Formula; Space group; System; Method; Remark; Result
Sn3GeO8; C2/m; +2% isotropic strain within the (001) plane; CHGNet 0.3.0+D3(BJ) (machine-learned potential); -; "strain energy per atom 4.714 meV/atom; average in-plane normal stress (+ tensile, − compressive) 3.199 GPa"
KNaFeF4; I4mm; +2% uniaxial strain along [001]; SevenNet-l3i5+D3(BJ) (machine-learned potential); -; "strain energy per atom 1.271 meV/atom; stress along the uniaxial loading direction (positive for tension) 1.300 GPa"
fluorite-type PtAl2; Fm-3m; +2% biaxial strain in the (001) plane; MEAM (force field); -; "strain energy per atom -3.971 meV/atom; average in-plane normal stress (+ tensile, − compressive) -0.597 GPa"
MnFeGa2F10; C2/m; +1.5% biaxial strain in the (001) plane; MACE-MPA-0 (machine-learned potential); -; "strain energy per atom 2.373 meV/atom; average in-plane normal stress (+ tensile, − compressive) 1.846 GPa"
SnPb2S3; Immm; +4.5% isotropic strain within the (001) plane; PET-MAD-S 1.6 (machine-learned potential); -; "strain energy per atom 29.08 meV/atom; average in-plane normal stress (+ tensile, − compressive) 3.794 GPa"
Ga2AlNSb2; I-4m2; +1% isotropic strain within the (110) plane; PET-MAD-S 1.6 (machine-learned potential); -; "strain energy per atom 1.226 meV/atom; average in-plane normal stress (+ tensile, − compressive) 0.903 GPa"
PtSn4; Ccce; +1% isotropic strain within the (001) plane; GGA-PBEsol; doubtful; strain energy per atom 1.417 meV/atom
19H-carborundum; P3m1; +1% isotropic strain within the (10-10) plane; Tersoff (force field); -; "strain energy per atom 3.554 meV/atom; average in-plane normal stress (+ tensile, − compressive) 5.544 GPa"
Mg3Zn2O5; C2/m; +1.6% biaxial strain in the (001) plane, other dimensions held; GGA-PBE; -; "strain energy per atom 5.177 meV/atom; average in-plane normal stress (+ tensile, − compressive) 5.433 GPa"
ScAlN2; P4/mmm; +1.6% equibiaxial strain in (110), other strain components zero; MACE-MPA-0 (machine-learned potential); -; "strain energy per atom 8.136 meV/atom; average in-plane normal stress (+ tensile, − compressive) 7.640 GPa"
Mn2FePtNi4; Pmm2; +3% equibiaxial strain in (010), other strain components zero; MACE-MPA-0 (machine-learned potential); -; "strain energy per atom 25.31 meV/atom; average in-plane normal stress (+ tensile, − compressive) 10.07 GPa"
Cd3S2Te; P3m1; -2% isotropic strain within the (0001) plane; DFT-LDA; -; "strain energy per atom 6.817 meV/atom; average in-plane normal stress (+ tensile, − compressive) -1.931 GPa"
HfSnO4; Cmmm; +1.5% shear strain between [010] and [001]; GGA-PBEsol; -; "strain energy per atom 0.796 meV/atom; shear stress 1.383 GPa"
BaPbHf2O6; P4/mmm; +1.5% isotropic strain within the (110) plane; MACE-MPA-0 (machine-learned potential); -; "strain energy per atom 6.156 meV/atom; average in-plane normal stress (+ tensile, − compressive) 4.387 GPa"
Pt4Co2Ge3; Amm2; +1% equibiaxial strain in (001), other strain components zero; MACE-MPA-0 (machine-learned potential); -; "strain energy per atom 3.340 meV/atom; average in-plane normal stress (+ tensile, − compressive) 3.574 GPa"
Li2NbBiO6; R3; -3% equibiaxial strain in (0001), other strain components zero; GGA-PBEsol; -; "strain energy per atom 18.28 meV/atom; average in-plane normal stress (+ tensile, − compressive) -8.151 GPa"
Fe2CoPd; P4/mmm; +0.8% uniaxial deformation along [100]; MACE-MPA-0 (machine-learned potential); -; "strain energy per atom 0.235 meV/atom; stress along the uniaxial loading direction (positive for tension) 0.715 GPa"
In4SbP3; P-43m; +0.8% isotropic strain within the (001) plane; GFN1-xTB (tight binding); -; "strain energy per atom 0.628 meV/atom; average in-plane normal stress (+ tensile, − compressive) 0.456 GPa"
monoclinic WO3; P21/c; -1.6% biaxial strain in the (001) plane; PET-OMat-S (machine-learned potential); doubtful; "strain energy per atom 3.157 meV/atom; average in-plane normal stress (+ tensile, − compressive) -1.913 GPa"
AuCuSn2; P-3m1; -2.4% uniaxial deformation along [0001]; PET-OMAD-S (machine-learned potential); -; "strain energy per atom 4.057 meV/atom; stress along the uniaxial loading direction (positive for tension) -2.952 GPa"
Al3P2As; Imm2; +2.4% isotropic strain within the (001) plane; GFN1-xTB (tight binding); -; "strain energy per atom 6.887 meV/atom; average in-plane normal stress (+ tensile, − compressive) 2.081 GPa"
cubic double perovskite barium yttrium niobate; -; +0.75% isotropic strain within the (001) plane; r²SCAN; -; "strain energy per atom 1.495 meV/atom; average in-plane normal stress (+ tensile, − compressive) 2.376 GPa"
orthorhombic platinum monosilicide; -; -1.5% isotropic strain within the (010) plane; MACE-MPA-0 (machine-learned potential); -; "strain energy per atom 5.349 meV/atom; average in-plane normal stress (+ tensile, − compressive) -3.779 GPa"
Hf3Zr2CN4; Immm; +2.4% isotropic strain within the (001) plane; MACE-MPA-0 (machine-learned potential); -; "strain energy per atom 21.51 meV/atom; average in-plane normal stress (+ tensile, − compressive) 11.55 GPa"